1. tetragonal Au2Bi2O2SSe (space group #99): SevenNet-l3i5+D3(BJ) (machine-learned potential) atomic volume 17.9 Å³/atom
2. orthorhombic vanadium nickel silicide (VNiSi) (space group #62), (010) in-plane biaxial strain of -2%: PBEsol atomic volume 11.7 Å³/atom
3. trigonal Fe-Al compound Fe7Al2 (space group #164), under 2.5 GPa: PET-OMat-S (machine-learned potential) atomic volume 11.6 Å³/atom
4. rhombohedral titanium vanadium chromium carbide (TiV2CrC4) (space group #160), (0001) in-plane biaxial strain of -0.75%: r2SCAN atomic volume 9.0 Å³/atom
5. cubic Nb-Ru-Co compound NbRuCo4 (space group #216): LDA (remark: doubtful) atomic volume 11.4 Å³/atom
6. LiLuO2 (space group I41/amd), +0.75% biaxial strain in the (110) plane: PBEsol atomic volume 11.9 Å³/atom
7. trigonal Sn2PtS3Se3 (space group #156), (0001) in-plane biaxial strain of -0.8%: r2SCAN+D3(BJ) atomic volume 22.8 Å³/atom
8. V3Se (space group I-42m): HSE06 atomic volume 13.3 Å³/atom
9. cubic Ta-Hf-W compound TaHfW2 (space group #225): vdW-DF2 atomic volume 18.8 Å³/atom
10. Hf2SSeTe2 (space group Pmm2), at 1 GPa: MACE-MPA-0 (machine-learned potential) atomic volume 28.5 Å³/atom
11. rhombohedral tantalum gallium carbide (Ta2GaC) (space group #166): r2SCAN atomic volume 14.4 Å³/atom
12. cubic Ta-Ag compound TaAg3 (space group #225): r2SCAN+SOC atomic volume 17.1 Å³/atom
13. monoclinic Fe-Mn compound Fe2Mn (space group #12), +3% strain applied along the [010] axis: PBEsol atomic volume 10.5 Å³/atom
14. orthorhombic hafnium titanium oxide (HfTi3O8) (space group #21): MACE-MPA-0 (machine-learned potential) atomic volume 12.4 Å³/atom
15. orthorhombic lanthanum platinum oxide (La4PtO8) (space group #65), under 3 GPa: PET-OMat-S (machine-learned potential) atomic volume 14.4 Å³/atom
16. tetragonal copper tin germanide (Cu6SnGe) (space group #123): PET-OMat-S (machine-learned potential) atomic volume 13.7 Å³/atom